Ga4Al4TeSe7 (space group P3m1), Zn substituting for Ga (site 2 of 4), 1 in 16 by r²SCAN+rVV10 (remark: doubtful: the moment doesn't fit the electron count, so bands are partly filled on this k-mesh) => net μ<sub>spin</sub> per cell 0.741 μ_B, largest atomic spin magnetic moment 0.066 μ_B